Simulation summary

Calculations on ScInAlGaO₆ in R3 (superlattice with 2/2 periodicity) with DFT (PBEsol) (remark: doubtful: it includes the strain energy of another functional's geometry) yield an energy of formation of -2.6 eV/atom.

Calculations on A15 Mo₃Ir with DFT (PBE) yield an energy of formation of -0.1 eV/atom.

Calculations on FeCuNi₂ in P2/m with LAK (remark: doubtful: it includes the strain energy of another functional's geometry) yield an energy of formation of 0.0 eV/atom.

Calculations on Mg4S2TeSe in R3m (1 + 1 superlattice) with SevenNet-0 (machine-learned potential) yield an energy of formation of -1.2 eV/atom.

Calculations on PtPdSi in I4̄m2 with WC yield an energy of formation of -0.7 eV/atom.

Calculations on Ti₂AlBi in Pmma with DFT (PBEsol) (remark: doubtful: it includes the strain energy of another functional's geometry) yield an energy of formation of -0.1 eV/atom.

With DFT (PBE), we obtain for Co₂Ir₂NiCu₃ in P1 (superlattice with 2/2 periodicity) an energy of formation of 0.1 eV/atom.

Calculations on Na2BiSbS3Te in Cm (1 + 1 superlattice) with PET-OMat-S (machine-learned potential) yield an energy of formation of -0.6 eV/atom.

With SevenNet-l3i5 (machine-learned potential), we obtain for AgCu₃Ni₂AlSn in Pmm2 (superlattice with 1/1 periodicity) an energy of formation of -0.1 eV/atom.

With DFT (PBEsol), we obtain for Nb₄AsP₃ in Cm (remark: doubtful: it includes the strain energy of another functional's geometry) an energy of formation of -1.0 eV/atom.

Calculations on NbWS₂Se₂ in Pm (superlattice with 1/1 periodicity) with DFT-LDA (remark: doubtful: it includes the strain energy of another functional's geometry) yield an energy of formation of -0.9 eV/atom.

Calculations on Cs₂CdPbF₆ in Fm3̄m (superlattice with 1/1 periodicity) with PET-MAD-S 1.6 (machine-learned potential) yield an energy of formation of -2.7 eV/atom.